reaction Al(N(CH3)2)(C2H5)2* → Al(C2H5)2* + N(CH3)2* on Al-terminated D023-ZrAl3(110) | harmonic transition-state theory on r2SCAN+rVV10//rev-vdW-DF2 (remark: the same calculation in rev-vdW-DF2 missed its lab check on barriers; a stray imaginary mode, so a lower structure may lie near; a reactant or product has no intact minimum; further bonds break past the saddle) | log10 of the forward rate constant in s⁻¹ at 200 °C 6.9 | log10 of the forward rate constant in s⁻¹ at 300 °C 8.1 | log10 of the forward rate constant in s⁻¹ at 400 °C 9.0 | log10 of the reactive sticking probability at 300 °C 0.0
freestanding HfO2 membrane with (001) faces and 6 cation layers, derived from the monoclinic P21/c polymorph, p(2×1), clean surfaces, 1 Zr on Hf sites per 53 Å², dopants one cation layer below the surface | LDA on r2SCAN+rVV10 geometries (remark: the same calculation in r2SCAN+rVV10 missed its lab check) | segregation energy from the film's middle (negative if favorable) -0.024 eV per Zr
amorphous In-Zn mixed oxide with a molar In-to-Zn ratio of 1:3, Zn atom (bonded to 4 O; 3.94 Å from the defect) at an O vacancy (charge 0; the missing O was bonded to 4 Zn; nearest metals Zn at 1.2 Å, Zn at 1.5 Å, Zn at 2.6 Å, Zn at 3.0 Å and Zn at 3.0 Å) | LAK on r2SCAN geometries (remark: such values missed their lab check; a learned potential made the glass; it may ionize in a larger cell; includes a lasting rearrangement of the glass) | QCC C_Q for Zn-67 -12.9 MHz
aluminum nitride (AlN), nitrogen–aluminum divacancy (v_N–v_Al), total magnetic moment 0 μB for q = 0 and 1 μB for q = -1 | HISS (remark: a lower electronic state was found; other motions may carry the capture; such barriers missed their lab check, and real ones can be far lower) | Marcus hole-capture barrier, q = -1 0.36 eV
(0001) face of beta-Si3N4 carrying 6.0 NH2 sites and 6.0 NH sites per nm², band of the symmetric N-H stretch of weakly hydrogen-bonded NH2 bonded to Hf and Si (one mode per cell) at the reacting site after the step N-H* + HfCl4 → N-HfCl3* + HCl, cell covering 1.5 square nanometres | rev-vdW-DF2 (remark: not checked against measurements; the product may have lower forms) | out-of-plane IR intensity per cell 0.2 km/mol
breaking of the Sc-O bond by HCl(aq) in scandium silicate modeled as the cluster Sc(OH)2(H2O)-OSi(OH)3, reactants plus 3 explicit H2O, preformed etchant complex conc. 1 M, incoming group attaches to the metal first | ωB97M-V/SMD//B3LYP-D4 (remark: this method missed its lab check; the metal has fewer neighbors than in many solids, so may react far more easily than its film; the metal may hold too few waters; ωB97M-V's barriers on metals are below measured ones; forms with a further bridge, which can be much lower, were left out) | ΔG‡ component at 25 °C from the electronic energy in vacuum 37.6 kJ/mol | continuum solvation term of the activation Gibbs energy ΔG‡ at 25 °C 20.4 kJ/mol | ΔZPE term of the free-energy barrier ΔG‡ at 25 °C -2.2 kJ/mol | finite-temperature enthalpy correction to the Gibbs free energy barrier (without ZPVE) at 25 °C -3.6 kJ/mol | entropic contribution (−TΔS‡) to the Gibbs free energy of activation at 25 °C 7.5 kJ/mol
Ga2O3 (amorphous), O atom (of those within 4 Å) whose 1s level changes most at an O vacancy holding one H (charge +1) | HSE06 ΔSCF on r2SCAN geometries (remark: not checked against measurements; a learned potential made the glass; some sites include a lasting rearrangement of the glass) | intersite spread in the chemical shift of the O 1s photoelectron binding energy (1σ, 24 sites) 0.45 eV
MgO (Fm-3m), Hf on Mg's site, charge +1, spin 1/2, about D4h symmetry, nucleus: O with 1 Hf at 2.08 Å and 5 Mg at 2.14 to 2.17 Å, 2.08 Å from the atom with the most spin, mean of 2 alike | PBEsol on HSE06 geometries (remark: not a gapped ground state in this method) | ¹⁷O Fermi contact term -11.3 MHz | uniaxial hyperfine constant b of the oxygen-17 nucleus (A∥ = a + 2b) -0.54 MHz | ¹⁷O quadrupolar coupling constant C_Q 0.75 MHz | net unpaired spin inside the atomic Voronoi polyhedron 0.006 electrons
zinc-blende ZnSe (F-43m), Al on Zn's site next to N on Se's site, charge 0, C3v symmetry | RPBE at r2SCAN's lattice | Al–N bond length at the defect (64-site supercell, single k-point) 1.862 Å
tetragonal rutile tin dioxide, substitutional technetium on the tin site, charge 0, spin 3/2, about D2h symmetry, nucleus: Tc with 6 O at 2.02 to 2.03 Å, part of the defect and with the most spin | r2SCAN on HSE06 geometries (remark: not checked against measurements) | quadrupole coupling constant C_Q of ⁹⁹Tc -14.1 MHz
rutile germanium dioxide (P42/mnm), manganese interstitial defect | DD-RSH-CAM (remark: a lower state may be missing; less sure for a partly filled d or f shell; a charge may not be stable; the host's gap may be too wide; this method missed its lab check) | trap level E_t − E_v (+4/+3) 0.68 eV | trap depth E_c − E_t (+4/+3) 4.51 eV
gaseous SiCpMe, name: (cyclopentadienyl)(methyl)silicon | binary-encounter-Bethe (BEB) theory on G0W0 levels//ωB97X-D3(BJ) (remark: not checked against measurements) | electron-impact total ionization cross section (TICS) at 10 eV 0.873 Å² | electron-impact total ionization cross section (TICS) at 12 eV 2.14 Å² | electron-impact total ionization cross section (TICS) at 15 eV 4.44 Å² | electron-impact total ionization cross section (TICS) at 20 eV 8.79 Å² | electron-impact total ionization cross section (TICS) at 30 eV 14.7 Å² | electron-impact total ionization cross section (TICS) at 50 eV 19.0 Å²
(-111) facet of monoclinic ZrO2 hydroxylated to 4.5 bridging OH sites per nm², band of the O-H stretch of hydrogen-bonded OH bonded to two Zr (one mode per cell) at the reacting site before the step O-H* + O-HfCl3* → (O)2HfCl2* + HCl (earlier: HfCl4 binds at O-H and loses Cl as HCl), cell covering 1.3 square nanometres | rev-vdW-DF2 | avg. bond length (stretching bonds) 0.981 Å
C-doped GaSb (F-43m, 2.7×10²⁰ cm⁻³, 1.56% of Ga sites substituted), ordered neutral dopants, r2SCAN+rVV10 lattice parameters of the pristine host, spin-orbit coupling neglected | TASK on r2SCAN geometries (remark: not checked against measurements; one dopant per cell can't show mixed charge states) | host-band free-carrier density normalised to the dopant density 0.00
wet-etch step in which aqueous HF2⁻ with NH4⁺ cleaves the Ge-Ge bond of Ge(OH)3-GeH3 (cluster model of Ge), 3 extra explicit H2O, [preassociated etchant] = 1 M, associative mechanism | ωB97M-V/SMD//B3LYP-D4 (remark: this method missed its lab check; ωB97M-V's barriers for Ge and SiGe are far above those from measured etch rates) | effective activation Gibbs energy at 25 °C (maximum rise above the lowest preceding minimum, reactants included) 148.1 kJ/mol | per-bond log10 TST rate (rate in s⁻¹) for 1 M preassociated etchant at T = 25 °C -13.2
low-density non-crystalline InGaZnO4 (mass density 5.53 g/cm³), Ga atom (neighbours O at 1.82, 1.84, 1.85 and 1.85 Å; nearest metal In at 3.03 Å; 4.74 Å from the defect) at an O vacancy with one H 2.3 Å away (charge 0; as H on metal; the missing O was bonded to 1 Ga and 2 Zn; the metals nearest to the vacant site are Ga at 1.6 Å, Zn at 2.0 Å, Zn at 2.7 Å, Ga at 3.0 Å and Ga at 3.7 Å) | HSE06 on r2SCAN geometries (remark: not checked against measurements; a learned potential made the glass; the structure isn't a minimum in HSE06; it may ionize in a larger cell; this method's Ga and In couplings were 30 to 70% too small in two measured radicals; the isotropic part lacks core polarization; this form is never the stable one in HSE06) | Fermi contact term of the ⁶⁹Ga nucleus 45.5 MHz | principal value of A(⁶⁹Ga) with the smallest magnitude 43.6 MHz | ⁶⁹Ga HFC tensor principal value of intermediate magnitude 43.7 MHz | ⁶⁹Ga hyperfine coupling A_zz (largest-magnitude principal value) 49.2 MHz
4H-silicon carbide, sulfur-sulfur pair (S_C–S_C), 4H polytype, charge +1, Cs symmetry, atom: the defect's S, with 4 Si as neighbours | DFT (r2SCAN) | on-site force constant along the stiffest axis (all other atoms fixed) 20.4 eV/Å² | middle eigenvalue of the on-site force-constant matrix with all other atoms held fixed 19.1 eV/Å² | self-force constant along the softest principal axis with the rest of the lattice frozen 17.0 eV/Å²
gallium nitride (GaN), substitutional chromium on the gallium site, charge -1, spin 2, about C3v symmetry, nucleus: N with 3 Ga at 1.92 Å and 1 Cr at 2.02 Å, 2.02 Å from the atom with the most spin | hybrid DFT (HSE06) | local p-channel spin population (PAW-sphere projection) -0.018 electrons
hexagonal lanthanum oxide, zirconium-strontium pair (Zr_La–Sr_La), energetically preferred configuration in each charge state | hybrid DFT (HSE06) (remark: not checked against measurements) | V_rel (q = 0) -4.5 Å^3 | biaxial strain coefficient of the formation energy, (001) plane, tensile strain positive, charge state q = 0 92 meV/% | strain sensitivity of the defect formation energy under [100] uniaxial tensile stress, signed minimum over orientations (q = 0) -27 meV/% | dE_f/dε for uniaxial stress ∥ [100] (ε > 0 in tension, q = 0, max. over orientations) 37 meV/%
Cl_O in amorphous Ga-Zn oxide (Ga:Zn = 1:1), O site, originally CN = 3 with r(O–Ga) = 1.84, 1.86 Å and r(O–Zn) = 1.94 Å, E_C − E_F = 0, w.r.t. ½Cl2 and ½O2 | HSE06 (relaxed in HSE06) (remark: a learned potential made the glass; not checked against measurements; one site in one model; includes a lasting rearrangement of the glass) | formation energy at charge +1 2.50 eV
Rh(acac)(CO)2 adsorbed on Rh(111) precovered with 11.4 Al per nm², 1.57 nm² cell, acac: acetylacetonate | r2SCAN+rVV10//rev-vdW-DF2 (remark: the same calculation in rev-vdW-DF2 missed its lab check on clean surfaces; the surface itself rearranges; a bond is so stretched that an adsorbate may be little more than its pieces; it may split as it lands; the layer has a lower arrangement that the search missed; the search may have missed a lower arrangement of the layer; the slab's lower magnetic state isn't used) | energy of adsorption (negative = exothermic) -4.65 eV
clean monoclinic HfO2(001) surface, surface Hf atom (bonded to 5 O, and to Cl of the adsorbate; 0.6 Å below the adsorbate-free surface's top heavy atom) beside intact adsorbed HfCl4, adsorbed at a surface density of 0.95 × 10¹⁴ per cm² | r2SCAN ΔSCF on r2SCAN+rVV10 geometries (remark: its lab check passed, but had no case like this; the surface is metastable, as it has a lower form; partly dissociated, with a bond stretched by over 18%; a bond of the surface opens; less sure for a transition metal in a compound) | Hf 4f7/2 core-level shift with respect to the substrate line 0.21 eV | initial-state contribution to the Hf 4f7/2 core-level shift relative to the substrate peak 0.11 eV | ΔBE_final(Hf 4f7/2) vs. substrate peak 0.10 eV
cubic cadmium sulfide (F-43m), substitutional palladium on the cadmium site | DD-RSH-CAM (remark: less sure for a partly filled d or f shell) | trap level E_t − E_v (0/-1) 1.87 eV | trap depth E_c − E_t (0/-1) 0.81 eV
clean Ge(100)-p(2×2) with buckled dimers, band of the antisymmetric N-C stretch of CH3 bonded to N (one mode per cell) at the reacting site after the step SiMe3(NMe2) → SiMe3* + NMe2*, cell covering 1.3 square nanometres | r2SCAN+rVV10 (remark: not checked against measurements; the product may have lower forms) | out-of-plane IR intensity per cell 2.3 km/mol
h-boron nitride (P63/mmc), nitrogen-boron pair (N_B–B_N), at the measured lattice, charge +1, spin 1/2, about Cs symmetry, nucleus: N with 1 N at 1.34 Å and 2 B at 1.45 to 1.54 Å, with the most spin | PBEsol on HSE06 geometries | ¹⁴N isotropic hyperfine coupling constant 5.69 MHz | ¹⁴N dipolar HFCC A_dip (A∥ = A_iso + 2A_dip) 14.4 MHz | net unpaired spin inside the atomic Voronoi polyhedron 0.263 electrons
amorphous In-Zn oxide (In:Zn = 1:5), O atom (neighbours Zn at 1.94 Å (which has 4 O), Zn at 2.02 Å (4 O), In at 2.11 Å (5 O), In at 2.31 Å (5 O); 2.4 Å from the defect) at an O vacancy (charge +2; the missing O was bonded to 2 In and 2 Zn; nearest metals Zn at 2.3 Å, Zn at 2.4 Å, In at 2.4 Å, In at 2.7 Å and Zn at 2.9 Å) | r2SCAN ΔSCF (remark: not checked against measurements; a learned potential made the glass; without the cell's charged background, about 0.2 eV higher per unit of positive charge) | O 1s XPS binding energy shift vs. the mean over O atoms in the defect-free film 0.47 eV
GaAs(110), with one OH on each top Ga and one H on each top As, band of the torsion of OH bonded to Ga (one mode per cell) at the reacting site after the step O-H* + SiMe3(NMe2) → O-SiMe3* + HNMe2, 1.4 nm² cell | DFT-PBEsol (remark: the product may have lower forms) | harmonic normal-mode frequency 525 cm^-1
SiO2(101) surface (α-cristobalite) bearing 4.9 OH/nm² as single silanols, reaction O-V(NMe2)3* → O-V(NMe2)(NMeCH2)* + HNMe2 (hydrogen transfer between ligands; following O-H* + V(NMe2)4 → O-V(NMe2)3* + HNMe2; the grafted V is bonded to one O of the surface), cell cross-section 1.63 nm² parallel to the surface | r2SCAN+rVV10 (remark: the reference surface isn't in its lowest form) | interatomic distance of the newly created V-C bond in the reaction product 2.02 Å
bare TiN(100), ordered monolayer of the alcohol C12H26O (R-OH → RO* + ½ H2, R = dodecyl), 3.2 molecules per nm², 2 per cell | rev-vdW-DF2 (remark: this kind of calculation missed its lab check) | monolayer thickness d between the uppermost atoms of the uncoated substrate and of the molecules, neglecting H 10.2 Å
hydroxylated bixbyite In2O3(111), with 3.4 bridging OH per nm², etch step *In + *OH + HF(g) + NH3(g) → *In-F + H2O(g) + NH3(g) (HF turning OH into H2O, with NH3 as the proton's relay), 1.78 nm² cell | RPBE//r2SCAN+rVV10 (remark: not checked against measurements) | energy of co-adsorption of both molecules prior to reaction (exothermic negative) -1.09 eV | energy of the separated products relative to the separated reactants 0.11 eV | reaction energy from separated reactants to separated products at the most favorable site found -0.48 eV | reaction energy from separated reactants to adsorbed products -0.86 eV
(0001) surface of fluorinated α-Al2O3, 10.2 F atoms/nm², reaction Al* + F* + H2O(g) → Al(OH)* + HF(g) at a top Al atom (originally bonded to 3 F and 3 O), 1.37 nm² supercell with the surface rebuilt | rev-vdW-DF2//r2SCAN+rVV10 (remark: not checked against measurements; the surface has many rebuilt forms, and lower ones may exist) | ligand uptake energy (negative = exothermic) -0.18 eV
NbAl3 (I4/mmm), interstitial B, most stable site, B next to 4 Al and 2 Nb | DFT (r2SCAN) | lowest of the three local vibrational mode energies of B (host atoms fixed) 69 meV | intermediate ħω of the three localized B modes in a rigid host lattice 96 meV | highest of the three localised-mode energies of boron (frozen host) 97 meV